| Compound | Space group | System | Functional | Remark | D(E) averaged from about 0.4 eV below to about 0.4 eV above EF [states/eV per atom] |
|---|---|---|---|---|---|
| ordered TiS0.5Se1.5 | P3m1 | W-for-Ti substitution (W_Ti) (next to 6 Se), 1 in 8 | GFN1-xTB (tight binding) | doubtful: it relaxed to a cell whose proportions differ from the given one's by over 8% | 0.886 |